Computed values

Within DFT (LDA), ZnCdHg2S2Te2 in P3m1 (-1% biaxial strain in the (0001) plane) is found to have an out-of-plane strain normal to (0001) of 0.776 %. platinum nickel silicide (PtNiSi2) in Pm (strained +1.5% in shear between [100] and [010]) was studied in PET-OMAD-S (machine-learned potential), where its strain energy equals 0.847 meV per atom and its shear stress equals 1.333 GPa. Within DFT-PBEsol, a sheet of Ge2SSe (remark: doubtful) is found to have an electron effective mass of 0.20 mₑ. CrAl5 in P6322 was studied in DFT-PBE, where its theoretical E_g equals 0.00 eV. Within Stillinger-Weber (force field), cadmium zinc sulfide (Cd3Zn5S8) in P3m1 (remark: without LO-TO splitting) is found to have a highest-frequency Γ mode without LO–TO splitting of 456 cm⁻¹. calcium zinc fluoride (Ca3ZnF8) in Cmmm ((100) plane strained biaxially by -3.6%) was studied in PBE+U (remark: doubtful: it includes the strain energy of another functional's geometry), where its strain energy equals 35.04 meV per atom. orthorhombic tridymite (SiO2) in C2221 was studied in RPBE (remark: doubtful: it includes the strain energy of another functional's geometry), where its E_form equals -2.66 eV per atom. Experimentally, SiO2 (α quartz, P3121) has a formation enthalpy of -911 kJ/mol (298.15 K). Within DFT-PBEsol, lead silicide (Pb13Si3) in P3m1 is found to have an electronic density of states near the Fermi level (within about 0.4 eV) of 0.413 states/eV per atom. Within DFT-PBE, barium copper phosphide (BaCuP) in P6_3/mmc is found to have a V/N of 23.6 Å^3/atom. Within DFT-PBEsol, Mg3SeTe2 in P3m1 (+1% biaxial strain in the (0001) plane) is found to have a strain energy of 1.237 meV per atom and an average in-plane stress (σ_xx + σ_yy)/2 (tensile > 0) of 0.656 GPa. MoReS2Se2 in P-6m2 was studied in MACE-MPA-0 (machine-learned potential) (remark: doubtful: it includes the strain energy of another functional's geometry), where its E_form equals -0.46 eV per atom. tantalum niobium carbide (Ta3NbC4) in Cmmm (-1.5% strain applied along the [001] axis) was studied in DFT-PBE, where its longest center-to-vertex distance in the Nb coordination polyhedron equals 2.254 angstrom and its avg. transverse strain ε_T equals 0.354 %. Within DFT-r2SCAN, a sheet of Mo2S3Se (-1.5% uniaxial strain along the shortest lattice vector) is found to have a strain energy of 2.920 meV per atom and a uniaxial stress (tension positive) of -2.009 N/m. Within DFT-PBE, aluminum tantalum oxide (AlTaO4) in Cmc2_1 (+3% strain applied along the [001] axis) (remark: doubtful) is found to have an electron effective mass of 2.29 mₑ. Within DFT-r2SCAN, intermetallic CoNi in P4/mmm is found to have a magnetic moment per atom of 1.26 μB per atom. In experiments on Co0.5Ni0.5 (alloy, Fm-3m), the saturation moment per atom is 1.14 μB. AgMnO2 in Cmcm was studied in DFT-PBEsol (remark: doubtful), where its electronic density of states near the Fermi level (within about 0.2 eV) equals 0.217 states/eV per atom and its spin polarization near the Fermi level equals 40.84 %. Within DFT-PBEsol, Hf2CO in R-3m (remark: doubtful: it includes the strain energy of another functional's geometry) is found to have an E_form of -1.88 eV per atom. Fe2Co5Cu3 in P3m1 (on the lattice of Fe2Co5Pd3) was studied in DFT-PBEsol, where its nearest-neighbor distance averaged over all atoms equals 2.512 angstrom and its Cu-site bond length averaged over the 12 nearest neighbours equals 2.598 angstrom. lead tin telluride (PbSn4Te5) in I4/mmm was studied in rSCAN, where its V/N equals 32.9 Å^3/atom. W2Re2S3Se5 in P3m1 was studied in PBE+D3(BJ), where its theoretical E_g equals 0.00 eV. WSi3O8 in C2 was studied in HSEsol, where its theoretical E_g equals 2.73 eV. vanadium oxide (VO2) in P2_1/c was studied in PET-OMat-S (machine-learned potential), where its isotropic shear modulus μ (Hill approximation) equals 97.66 GPa, its Young's modulus (Voigt–Reuss–Hill average) equals 254.4 GPa, its ν (Hill average) equals 0.302, its polycrystalline P-wave velocity equals 8.530 km s⁻¹, its polycrystalline transverse sound velocity equals 4.540 km s⁻¹ and its Debye temperature from elastic constants equals 708.4 K. Experiment gives it a Debye temperature of 750 K (semiconducting (low-temperature), 150 to 300 K, calorimetric, heat capacity). Within DFT-PBEsol, TaMo in Cmmm (+1.2% shear strain between [100] and [010]) is found to have an electronic density of states near the Fermi level (within about 0.2 eV) of 0.721 states/eV per atom and a mean Fermi velocity ⟨v_F⟩ of 6.492 10⁵ m/s. indium gallium phosphide (InGaP2) in P3m1 (+0.8% strain applied along the [0001] axis) was studied in DFT (LDA), where its lattice parameter a equals 3.948 angstrom, its unit cell dimension c equals 13.20 angstrom, its crystal density equals 4.594 g/cm3, its nearest-neighbor distance averaged over all atoms equals 2.407 angstrom, its min. P–1NN distance equals 2.347 angstrom and its longest center-to-vertex distance in the P coordination polyhedron equals 2.537 angstrom.